Calculated properties

1. amorphous SiO2 with 4.1 OH per nm², reaction O-H* + SiH3(NEt2) → O-SiH3* + HNEt2 (first ligand exchange), 1.45 nm² cell: RPBE//r²SCAN+rVV10 (remark: not checked against measurements; one patch of a glass that a learned potential made) E_ads before reaction (negative = bound) 0.01 eV, net reaction energy including product desorption, from separated reactants to separated products -0.67 eV, reaction energy ΔE, separated reactants → separated products, at the most favorable site found -0.65 eV, energy change from separated reactants to products still adsorbed on the surface -0.07 eV, E_des of the gaseous product -0.59 eV
2. (100) silicon with a 2×1 dimer reconstruction and every dimer atom singly H-terminated, etch step (*Si)2(*SiH)Si(OCH3) + HF(g) → (*Si)2SiF(OCH3) + *SiH2 (HF breaking the Si-Si dimer bond), A_cell = 1.18 nm²: r²SCAN+rVV10 (remark: not checked against measurements) adsorption energy E_ads before reaction (negative = exothermic) -0.50 eV, energy change on forming the product from the separated reactants -1.52 eV